With PBEsol, we obtain for Zn₅Te₃Se₂ (C2, monoclinic) a density of 5.637 g/cm³, a mean distance to the nearest neighbour of 2.501 Å, a lattice constant a of 13.16 Å, a lattice constant b of 5.892 Å, a lattice constant c of 9.314 Å and a β of the conventional cell of 135.0 °. With PBEsol, we obtain for Se substituting for P (site 2 of 2) in La4P3F (Cmmm) (1 in 12) a density of states within about 0.4 eV of the Fermi level of 0.433 states/eV per atom. With SOGGA, we obtain for aluminum substituting for germanium (AlGe) in Ga₃PdCa₃Ge₂ (P31m, trigonal) (on 1 of 6 sublattice sites) a substitution energy of 1.2 eV. With r2SCAN, we obtain for OsCs₂Cl₅Br(100) (I4mm, tetragonal) (thickness t = 10.9 Å) an electron affinity of 5.2 eV. Calculations on KAs₄O₆Br (P6/mmm, hexagonal) with HISS yield a calculated widest gap near the Fermi level of 4.815 eV and a calculated gap between filled and empty levels of 4.815 eV. Calculations on a neutral carbon vacancy (VC) in a sheet of Ti₂CF₂ (simulation box of 45 atoms) with r2SCAN+D3(BJ)-ATM yield a density of states within about 0.4 eV of the Fermi level of 0.398 states/eV per atom. With LDA, we obtain for a (11-20) film of Ge4C (about 7 Å thick ({110} on the underlying cubic axes), with Sn for the outermost Ge) a work function of 4.4 eV. Calculations on a neutral interstitial oxygen atom (Oᵢ) in Mo₃TiS₈ (Pmm2, orthorhombic) (24-atom supercell, referenced to the pure elements) with r2SCAN+D3(BJ) yield a formation energy of -0.3 eV. With PBEsol, we obtain for La substituting for Sr in SrMg2Pd (Cmcm) (1 in 8) a density of states within about 0.4 eV of the Fermi level of 0.561 states/eV per atom. Calculations on TiSrF₆(112̄0) (R3̄m, rhombohedral) (thickness t = 7.2 Å) with LDA yield a calculated smallest direct gap of 4.879 eV. With N12, we obtain for bismuth substituting for germanium (BiGe) in a sheet of AlGeTe₃ (on 1 of 4 sublattice sites) a density of states within about 0.4 eV of the Fermi level of 0.433 states/eV per atom. Calculations on ZnSc₃N (Imma, orthorhombic) with MS0 yield a formation energy of -1.0 eV/atom. Calculations on a neutral barium vacancy (VBa) (next to 1 Ge and 3 Si) in Ba₄SiGe (R3̄m, rhombohedral) (simulation box of 24 atoms) with r2SCAN50 (remark: doubtful) yield a net spin moment of the cell of 2 μB. With HSE06, we obtain for a neutral platinum-on-aluminum antisite defect (PtAl) in AlPtY₂ (P4/mmm, tetragonal) (32-atom supercell, referenced to the pure elements) (remark: doubtful: it includes the strain energy of another functional's geometry) a formation energy of -1.5 eV. With HSE06, we obtain for Ag₅Au₆Ge(001) (Immm, orthorhombic) (thickness t = 18.3 Å) a density of states within about 0.2 eV of the Fermi level of 0.261 states/eV per atom. With r2SCAN, we obtain for the (110) surface of La8Ag2Al (C2/m) (4.9 Å film) a density of states within about 0.2 eV of the Fermi level of 1.625 states/eV per atom. Calculations on a neutral cobalt vacancy (VCo) in NiCoAs (P6̄2m, hexagonal) (27-atom supercell, referenced to the pure elements) with PBEsol yield a formation energy of -0.1 eV. Calculations on the neutral sulfur self-interstitial (Sᵢ) in ZnBaOS (Pca2₁, orthorhombic) (32-atom supercell, referenced to the pure elements) with HSE06 (remark: doubtful: it includes the strain energy of another functional's geometry) yield a formation energy of 0.8 eV. With PBEsol+DMFT, we obtain for the neutral manganese self-interstitial (Mnᵢ) in Sn₄Mn (Fmmm, orthorhombic) (simulation box of 30 atoms) a largest lasting moment of a d shell in the paramagnet of 2.687 μB and a largest instantaneous moment of a d shell of 3.056 μB. With LDA, we obtain for a neutral zinc-on-tin antisite defect (ZnSn) in Sn₂Zn₃CuPt (P6₃/mmc, hexagonal) (42-atom supercell, referenced to the pure elements) (remark: doubtful: it includes the strain energy of another functional's geometry) a formation energy of 0.4 eV. Calculations on the (100) surface of IrCoNi2Al4 (I4mm) (4.0 Å film) with r2SCAN yield a mean distance to the nearest neighbour of 2.471 Å, a distance between the film's outermost nuclei of 2.148 Å and a shortest distance between two atoms of 2.454 Å. Calculations on the neutral sulfur self-interstitial (Sᵢ) in Mo₃S₃I (R3̄, rhombohedral) (28-atom supercell, referenced to the pure elements) with PBEsol yield a formation energy of 2.1 eV. With r2SCAN, we obtain for Ag2Al (P-62m) a density of states within about 0.4 eV of the Fermi level of 0.253 states/eV per atom. With evGW@r2SCAN, we obtain for Bi₂GeO₅ (Cmc2₁, orthorhombic) an onset of strong absorption (10 per μm) of 5.363 eV, a reflectance at 589 nm of 13.36 %, a refractive index at 589 nm of 2.152, an extinction coefficient at 589 nm of 0.000, a refractive index at 193 nm of 2.971 and an extinction coefficient at 193 nm of 1.187.